MgMn2Au4Al in No. 123 by r²SCAN → computed band-gap energy (incl. SOC) 0.00 eV
ZrTa3Ni2 in No. 42 by r²SCAN → plasma frequency 3.45 eV, root-mean-square Fermi velocity 2.67 ×10⁵ m/s, product of resistivity and mean free path 11.8 ×10⁻¹⁶ Ω m², lowest free-carrier plasma energy 3.09 eV, maximum plasma frequency 3.70 eV, electrical resistivity times electron mean free path (ρ·λ) for transport along the best axis 10.5 ×10⁻¹⁶ Ω m²
HfMn4Al in No. 216 by r²SCAN → real relative permittivity (n² − k²) at 633 nm -8.1, dielectric loss factor ε″ at 633 nm wavelength 29
Fe3Rh in No. 123 by r²SCAN → rhodium site moment 0.97 Bohr magnetons